Calculated properties

| crystal | symmetry | case | theory | remark | result |
|---|---|---|---|---|---|
| YAsTe | Pnma | - | r2SCAN+rVV10 | - | lattice vibrational free energy at 50 K 25 meV/atom; lattice vibrational free energy at 100 K 20 meV/atom; lattice vibrational free energy at 200 K -2 meV/atom; lattice vibrational free energy at 298 K -36 meV/atom; lattice vibrational free energy at 600 K -183 meV/atom; lattice vibrational free energy at 1000 K -437 meV/atom |
| Al2SnTe | I-42d | - | r2SCAN+rVV10 | - | dν/dP of the highest-wavenumber mode 6.8 cm-1/GPa; Grueneisen coefficient of the highest-lying vibrational mode 0.96; minimum of −∂ln ωi/∂ln V over modes with ωi ≥ 50 cm-1 -2.1; bulk modulus 48 GPa |
| 19H-carborundum | - | holes | HSE06 + spin-orbit coupling | - | thermopower S with 1e+18 carriers/cm³ at 300 K 610 μV K⁻¹; thermopower S with 1e+19 carriers/cm³ at 300 K 412 μV K⁻¹; thermopower S with 1e+20 carriers/cm³ at 300 K 222 μV K⁻¹; thermopower S with 1e+21 carriers/cm³ at 300 K 70 μV K⁻¹ |
| AgCoPdO4 | Imma | - | r2SCAN+U | - | Pd rms displacement from equilibrium along a, ⟨u_a²⟩^(1/2), at 298 K 0.062 Å; square root of the b-axis mean-square displacement of Pd at 298 K 0.057 Å; rms thermal displacement of Pd atoms parallel to c at 298 K 0.059 Å; O rms displacement from equilibrium along a, ⟨u_a²⟩^(1/2), at 298 K 0.074 Å; square root of the b-axis mean-square displacement of O at 298 K 0.073 Å; rms thermal displacement of O atoms parallel to c at 298 K 0.074 Å |
| Ca₃HfSi₂O₉ | No. 14 | - | r²SCAN | - | strongest infrared line wavenumber 921 cm-1; integrated intensity of the strongest infrared absorption band 679 km/mol; IR intensity summed over all modes 11067 km/mol; maximum polar-mode LO frequency ωLO 1092 cm-1 |
| SrBiF₅ | No. 15 | holes | r2SCAN + spin-orbit coupling | - | thermopower S with 1e+18 carriers/cm³ at 600 K 694 μV K⁻¹; thermopower S with 1e+19 carriers/cm³ at 600 K 495 μV K⁻¹; thermopower S with 1e+20 carriers/cm³ at 600 K 297 μV K⁻¹; thermopower S with 1e+21 carriers/cm³ at 600 K 104 μV K⁻¹ |
| Na₆Pb₃P₄S₁₆ | No. 160 | - | r²SCAN | signs depend on the cell's orientation | piezoelectric modulus e15 0.10 C/m2; piezoelectric modulus e22 0.22 C/m2; piezoelectric modulus e31 0.36 C/m2; piezoelectric modulus e33 0.41 C/m2 |
| AgInSiSe₄ | No. 82 | evaluated at temperature T = 600 K | r2SCAN+rVV10 | - | phonon frequency below which 50% of the heat is carried for a grain size of 100 nm 26 cm-1; phonon frequency below which 90% of the heat is carried for a grain size of 100 nm 68 cm-1 |